When tetragonal Ba3O6Sc2 [I4/mmm] is calculated with r²SCAN, the computed direct band gap is 2.41 eV.

When orthorhombic O5Sr3Ti [Pmmn] is calculated with r²SCAN, the computed direct band gap is 3.30 eV.

We ran HSE06 on tetragonal CdMg4Se5 [I-4] and found that its computed direct band gap is 3.20 eV.

We ran r²SCAN on scheelite-type lithium yttrium double molybdate [I-4] and found that its computed direct band gap is 3.56 eV.